Computed values

monoclinic Cs₂(H₃PO₄)(SeO₄) in P2₁/c / DFT-r2SCAN / average net Bader charge per Cs atom 0.92 e / average net Bader charge per H atom 0.67 e / average net Bader charge per P atom 3.87 e / average net Bader charge per Se atom 2.95 e / average net Bader charge per O atom -1.33 e
rhombohedral Sc₂Mg₂C in R-3m / DFT-r2SCAN / average net Bader charge per Sc atom 1.51 e / average net Bader charge per Mg atom -0.36 e / average net Bader charge per C atom -2.30 e
tetragonal YAuBi₂ in P4/nmm / r²SCAN+rVV10 / average net Bader charge per Y atom 1.67 e / average net Bader charge per Au atom -0.82 e / average net Bader charge per Bi atom -0.43 e
triclinic Zn₉Mn₃(PO₄)₈ in P-1 / r²SCAN+U / average net Bader charge per Zn atom 1.42 e / average net Bader charge per Mn atom 1.62 e / average net Bader charge per P atom 3.88 e / average net Bader charge per O atom -1.52 e